Within PBEsol on r2SCAN geometries, Cr substituting for Ti in Ti-Al compound TiAl3 (space group #139) is found to have a μ(Cr) of 0 μ_B.

Within RPBE on r2SCAN geometries, Cr migration by the vacancy mechanism in NbSi2 (space group P6222) (on Nb's site, paired with a vacancy of Nb) is found to have a magnetic moment of Cr at the transition state of 0 μ_B.

Within PBEsol on r2SCAN geometries, Cr hopping between interstitial positions in Zr (space group #194) is found to have a μ(Cr) in the lowest-energy state of 0 μ_B.

Cr diffusing by the vacancy mechanism in titanium silicide TiSi2 (space group #63) (on the Ti site, paired with a V_Ti, axes a < c < b) was studied in optB86b-vdW on r2SCAN geometries, where its μ(Cr) in the lowest-energy state equals 0.65 μ_B.